Calculated properties

r2SCAN+rVV10 gives the reaction Zr-O + NH3 → Zr-NH2 + H-O of one molecule with one Zr-O bond in glassy ZrO2 (for one representative 2.05 Å Zr–O bond, attacked Zr coordinated by 7 O, leaving O by 3 Zr, at 98° and 140° to the breaking bond) (remark: a learned potential made the glass; other bonds change too; the attacked bond doesn't fully break; includes a lasting rearrangement of the glass) a change in zero-point energy from the isolated gas molecule and empty glass to the transition state of -0.01 eV and a ZPE correction to the reaction energy (from the gas-phase molecule and pristine glass) of 0.11 eV. r2SCAN+rVV10 gives the reaction Si-Si + HF → Si-F + H-Si of one molecule with one Si-Si bond in silicon-rich hydrogenated amorphous silicon nitride (SiN:H) with 13% H (modelled as Si52N56H16) (at one 2.41 Å bond picked as typical, with the attacked Si bonded to 1 H, 2 N and 1 Si, and the leaving Si to 3 N and 1 Si at angles of 107°, 110° and 111° to the bond) (remark: the glass is a bond-switching model; other bonds change too) a change in zero-point energy from the isolated gas molecule and empty glass to the transition state of -0.05 eV.